First-principles data

| Formula | Symmetry | Theory | Remark | ε_s |
|---|---|---|---|---|
| AgLa2C3O9F | P-6m2, hexagonal | r2SCAN+D3(BJ) | - | 10.5 |
| Ba4BiP3O10 | P1 | r2SCAN | doubtful: this method may have relaxed the cell to another structure than the given one | 16.4 |
| SnPb3Se3Te | R3m | PBEsol | doubtful | 23.3 |
| CsRb2AgF4 | Imm2 | r2SCAN | - | 7.2 |